DFT results

LDA run on TiVO4 (I41md) (remark: doubtful: it includes the strain energy of another functional's geometry) finished: mixing enthalpy with respect to Pnnm VO2 and Pnnm TiO2 = 19.70 meV atom⁻¹